First-principles data

Within PBEsol, PtCuF4 in Immm (uniaxially strained by -1.5% along [100]) is found to have a density of states within about 0.2 eV of the Fermi energy of 0.536 states/eV per atom, a spin polarisation in the vicinity of the Fermi level of -63.62 %, a max. atomic spin moment ms of 0.395 μB, a strain energy of 0.581 meV/atom and a stress along the uniaxial loading direction (positive for tension) of -1.017 GPa.

Within PBEsol, Pt2Cu3Au3 in P2/m is found to have a density of states within about 0.2 eV of the Fermi energy of 0.393 states/eV per atom.

Within optB88-vdW, W5Se2 in I4/mmm is found to have a density of states within about 0.2 eV of the Fermi energy of 0.546 states/eV per atom.

Within HSE06, Ni3Pd2CuSn2 in Pm is found to have a density of states within about 0.2 eV of the Fermi energy of 0.369 states/eV per atom.

Within HSE06, δ-AuSn in P63/mmc (-1% biaxial strain parallel to (0001)) is found to have a density of states within about 0.2 eV of the Fermi energy of 0.295 states/eV per atom, a mean Fermi speed of 13.01 10⁵ m/s, a strain energy of 2.419 meV/atom and a mean in-plane stress σ∥ (positive = tensile) of -1.626 GPa.

Hf2NiSi2 in C2/m (+1.2% biaxial strain in the (001) plane) was studied in HSE12s, where its density of states within about 0.2 eV of the Fermi energy equals 0.383 states/eV per atom, its strain energy equals 3.797 meV/atom and its mean in-plane stress σ∥ (positive = tensile) equals 3.442 GPa.

Mg2CoAl in P63/mmc was studied in AM05, where its density of states within about 0.2 eV of the Fermi energy equals 0.772 states/eV per atom.

Within mTASK, Ba2IrAu in R3m (remark: doubtful: the average over energy may be far from the value at the Fermi level itself, and can even change the other way) is found to have a density of states within about 0.2 eV of the Fermi energy of 0.557 states/eV per atom.

Within MS2, W2GaC in R-3m is found to have a density of states within about 0.2 eV of the Fermi energy of 0.788 states/eV per atom and a mean Fermi speed of 3.609 10⁵ m/s.

Within HSE06+D3(BJ), TaS2 in P42/mnm is found to have a density of states within about 0.2 eV of the Fermi energy of 0.387 states/eV per atom.

HfIrPd in Cmcm was studied in OFR2, where its density of states within about 0.2 eV of the Fermi energy equals 0.548 states/eV per atom.

HfZrV2N4 in P3m1 was studied in mBEEF, where its density of states within about 0.2 eV of the Fermi energy equals 0.367 states/eV per atom, its spin polarisation in the vicinity of the Fermi level equals -4.34 % and its max. atomic spin moment ms equals 1.740 μB.